DFT results

InIrSc2O8 (space group Cmmm, No. 65), neutral Sc-site vacancy (V_Sc), cell size N_atoms = 24; r²SCAN+rVV10 (remark: doubtful: the average over energy may be far from the value at the Fermi level itself, and can even change the other way); average DOS within approximately ±0.4 eV of the Fermi level: 0.433 states/eV per atom
AlK3O3 (space group C2/m, No. 12), neutral Al-site vacancy (V_Al), 28 atoms per supercell, pure elements as reference; PBEsol+D3 (remark: doubtful: it includes the strain energy of another functional's geometry); E_f: 11.15 eV
HfZnN2 (space group P3m1, No. 156), (11-20) slab, 9.7 Å thin film; PBEsol; EA: 2.24 eV
LaBaSi2 (space group Cmcm, No. 63), (100) slab, 11.4 Å thin film; r2SCAN; E_vac − EF: 2.99 eV
Bi3Sb2Te2 (space group C2/m, No. 12), (100) slab, 14.4 Å thin film; LDA; E_vac − EF: 4.00 eV
GaHgCdLiTe4 (space group I-4, No. 82); HSE06; calculated band gap: 1.63 eV
CdGa4P4S (space group Cm), Ge substituting for Ga (site 2 of 4), 1 in 12; HSE06; calculated largest Eg near the Fermi energy: 1.915 eV; calculated highest occupied to lowest unoccupied eigenvalue gap: 0.000 eV
In5Lu3 (space group Cmmm, No. 65); HSE06; calculated band gap: 0.00 eV
NiRhLaSi2 (space group I-4m2, No. 119), (100) slab, 6.1 Å thin film; r2SCAN; E_vac − EF: 3.81 eV
Pd3PtFe12 (space group Im-3m, No. 229), neutral Pt-on-Pd antisite defect (Pt_Pd), cell size N_atoms = 32; PBEsol; average DOS within approximately ±0.4 eV of the Fermi level: 1.212 states/eV per atom; spin polarization near the Fermi level: -35.81 %; total spin moment per cell: 66.38 μB; maximum site-projected spin moment: 2.698 μB
Hf3RhPd2Al3 (space group P-62m), (10-10) surface, 18.6 Å film; PBEsol; calculated band gap: 0.00 eV
La2SrP (space group Cm, No. 8), neutral P-site vacancy (V_P), cell size N_atoms = 36; r2SCAN; average nearest-neighbor outward relaxation at the defect site: -0.031 Å; maximum host-atom displacement Δr_max: 0.067 Å
Ti2MgC (space group P63/mmc, No. 194), (11-20) slab, 7.7 Å thin film; HSE06; calculated band gap: 0.00 eV
In2Ni6C (space group P4/mmm, No. 123), neutral N in an interstitial position (N_i), cell size N_atoms = 36; r2SCAN (remark: doubtful: the cell's symmetry or starting geometry may have kept it from a lower structure); maximum host-atom displacement Δr_max: 0.955 Å
IrPt2 (space group P-3m1), (10-10) surface, 21.5 Å film; LDA; E_vac − EF: 5.82 eV
InAs, Mn on the In site (Mn_In), 6.25% Mn substitution; PBEsol; maximum site-projected spin moment: 3.541 μB
SnTi2N (space group R3m, No. 160), (11-20) slab, 9.2 Å thin film; MS-B86bl (remark: doubtful: it includes the strain energy of another functional's geometry); surface energy per unit area: 1.52 J/m^2
InPd2SrSi (space group P4/nmm, No. 129), (100) slab, 4.3 Å thin film; CHGNet 0.3.0 (machine-learned potential); surface energy per unit area: 0.50 J/m^2
CsIrS2 (space group P63/mmc), (11-20) surface, 9.4 Å film; HSE06 (remark: doubtful: it includes the strain energy of another functional's geometry); surface energy per unit area: 0.63 J/m^2
AlCu5Pt4 (space group P-1, No. 2), (100) slab, 8.4 Å thin film; EAM (force field); surface energy per unit area: 2.55 J/m^2
Cu4Ti (space group I4/m, No. 87); PBEsol+DMFT; maximum long-time d-shell magnetic moment in the paramagnetic phase: 0.218 μB; largest equal-time local magnetic moment of any d shell: 1.685 μB; quasiparticle mass renormalization: 1.183
TaNi4P2 (space group P42/mnm), (001) surface, 8.7 Å film; r²SCAN+rVV10; average DOS within approximately ±0.2 eV of the Fermi level: 0.689 states/eV per atom
AlInPt2Mg4 (space group P-6m2, No. 187), (11-20) slab, 11.2 Å thin film; HSEsol; E_vac − EF: 4.33 eV
NiFe2Hf3 (space group P4/mmm, No. 123); PBEsol; average DOS within approximately ±0.4 eV of the Fermi level: 0.785 states/eV per atom
Ca2Ag6Zn (space group P-3m1), Cu substituting for Ag, 1 in 18; HSE06 (remark: doubtful: it includes the strain energy of another functional's geometry); ΔE_sub: 0.25 eV
SnPt6Mg (space group P4/mmm, No. 123), neutral Pt-on-Sn antisite defect (Pt_Sn), cell size N_atoms = 32; PBEsol; average DOS within approximately ±0.4 eV of the Fermi level: 0.799 states/eV per atom
LaO (space group I-43m), (110) surface, 10.5 Å film; r2SCAN; average DOS within approximately ±0.2 eV of the Fermi level: 0.663 states/eV per atom
PdNa2H6 (space group Fm-3m, No. 225), (111) slab, 4.2 Å thin film; HSE06; EA: 1.70 eV
Al5Pd4Co (space group P4/mmm, No. 123), (101) slab, 11.6 Å thin film; optPBE-vdW; average DOS within approximately ±0.2 eV of the Fermi level: 0.407 states/eV per atom; spin polarization near the Fermi level: 4.02 %; maximum site-projected spin moment: 0.250 μB
TlLaSeTe (space group R3m, No. 160), S on the Te site (S_Te), 25% S substitution; M06-HF; calculated largest Eg near the Fermi energy: 6.506 eV; calculated highest occupied to lowest unoccupied eigenvalue gap: 6.506 eV
Co2AlSi (space group P21); r2SCAN; cell volume per atom: 11.2 Å³/atom
Pd3Pt3Rh (space group R-3, No. 148); PBEsol (remark: without LO-TO splitting); highest-frequency Γ mode without LO–TO splitting: 231 cm⁻¹